First-principles data

19H-silicon carbide / DFT-PBEsol / theoretical band-gap energy 1.85 eV [observed: SiC (3C): band gap = 2.3 eV (indirect; same value listed for 0 K and room temperature)]
AsTaO2Se2 [Cmmm], on the lattice of VTaO2Se2 / DFT-PBEsol / theoretical band-gap energy 0.00 eV